r²SCAN run on tantalum nickel silicide TaNi2Si2 (Fmmm) finished: electronic density of states near the Fermi level (within about 0.4 eV) = 0.484 states/eV per atom
N12 run on Ca2NiO4 (Fd-3m) finished: atomic volume = 13.1 Å³/atom